DFT results

compound	symmetry	method	calculated band gap [eV]
Cd₁₆Zn₁₅InPTe₃₁	Cm, monoclinic	HSEsol	1.63